First-principles data

- Ge(111) saturated with one H on every outermost Ge atom, reaction Ge-H* + AlMe3 → Ge-AlMe2* + CH4 (ligand exchange on a hydrogen-ended surface), 1.25 nm² cell: r2SCAN+rVV10 d(H–C) at the TS (bond formed) 1.61 Å, d(Al–Ge) at the TS (bond formed) 2.81 Å, d(Ge–H) at the TS (bond cleaved) 1.84 Å, d(Al–C) at the TS (bond cleaved) 2.09 Å, lower bound on the TS imaginary frequency 958 cm-1
- hydroxylated β-Ga$_{2}$O$_{3}$ substrate, (010) face, OH site density 5.8 nm^-2 (terminal) and 5.8 nm^-2 (bridging), reaction O-H* + GaMe2(OiPr) → O-GaMe(OiPr)* + CH4 (first ligand exchange), 1.37 nm² cell: r2SCAN+rVV10 (remark: other bonds change too) d(H–C) at the TS (bond formed) 1.42 Å, d(Ga–O) at the TS (bond formed) 2.69 Å, d(O–H) at the TS (bond cleaved) 1.25 Å, d(Ga–C) at the TS (bond cleaved) 2.12 Å, lower bound on the TS imaginary frequency 1121 cm-1
- (101)-oriented alpha-cristobalite SiO$_{2}$ with a silanol number of 4.9 OH/nm2 (all single silanols), reaction Ge-O-H* + InMe3 → Ge-O-InMe2* + CH4 (next cycle's ligand exchange; following O-H* + GeCl4 → O-GeCl3* + HCl and then O-GeCl3* + H2O → O-GeCl2(OH)* + HCl and then O-GeCl2(OH)* + H2O → O-GeCl(OH)2* + HCl and then O-GeCl(OH)2* + H2O → O-Ge(OH)3* + HCl; the grafted Ge is bonded to one O of the surface), 1.63 nm² cell: r2SCAN+rVV10 TS bond length of the new H-C bond 1.51 Å, TS bond length of the new In-O bond 2.30 Å, TS bond length of the scissile O-H bond 1.14 Å, TS bond length of the scissile In-C bond 2.39 Å, TS imaginary frequency (lower bound) 962 cm-1